DFT results

DFT (PBEsol) predicts that Ca2HfPbO6 (P21/c) (remark: without LO-TO splitting) has a highest zone-center phonon frequency of 696 cm-1. HSE06 hybrid DFT predicts that ordered K2.5Li0.5Sb (R-3m) has a formation energy of -0.5 eV/atom. DFT (PBEsol) predicts that Ti2As (001) (I4/mmm) (t_film = 14.1 Å) has a work function of 3.2 eV. r2SCAN meta-GGA predicts that the neutral point defect V_N (site 2 of 3) in Zr7CN6 (C2/m) (42 atoms/cell) has a mean outward shift of the defect site's first shell of neighbours of 0.071 Å and a largest shift of a host atom of 0.087 Å. DFT (PBEsol) gives Rh3Ga2Al2 (0001) (R-3m) (t_film = 13.5 Å) a surface energy of 1.3 J/m2. PBEsol+DMFT gives RuZn3 (I4/mmm) a largest lasting moment of a d shell in the paramagnet of 0.199 μB, a largest instantaneous moment of a d shell of 1.327 μB and a mass enhancement of the quasiparticles of 1.253. HSE06 hybrid DFT predicts that AcHO2 (P21) has a computed band gap of 5.0 eV. HSE06 hybrid DFT predicts that PtTa2Te5Se (Cm) (remark: doubtful: it includes the strain energy of another functional's geometry) has a formation energy of -0.5 eV/atom. r2SCAN+D3(BJ) predicts that Ca2RhGeSn (C2/m) has a density of states within about 0.2 eV of the Fermi level of 0.394 states/eV per atom. DFT (PBEsol) predicts that Ca3MnGa3Ge2 (P-62m) has a net magnetic moment of 0.4 μB/atom. HSE06 hybrid DFT gives a neutral Cu interstitial in InGa4AsSb4 (Cm) (30-atom cell) (remark: doubtful) a computed widest gap near the Fermi level of 0.332 eV. r2SCAN meta-GGA predicts that the point defect O_N (site 2 of 3) in Zr3Nb2MoN6 (P-6m2) (16.7% O substitution) has a density of states within about 0.4 eV of the Fermi level of 0.369 states/eV per atom. PET-OMAD-S (machine-learned potential) predicts that the neutral point defect Cu_i in NbWSi3C5 (P3m1) (40-atom supercell, referenced to the pure elements) (remark: doubtful: the cells may differ in a second way, such as a distortion that only some of them made, so their differences needn't come from the stated change) has a formation energy of -0.6 eV. DFT (PBEsol) predicts that KHBr2 (P63/mmc) has a volume of 36 Å³/atom. MS1 predicts that a neutral Te vacancy in CoTeBr (Cm) (36-atom cell) has a net spin moment of the cell of 4 μB and a largest spin moment on one atom of 1.549 μB. GAM predicts that AgSn5 (100) (Cmmm) (t_film = 10.0 Å) (remark: doubtful) has a density of states within about 0.2 eV of the Fermi level of 0.409 states/eV per atom.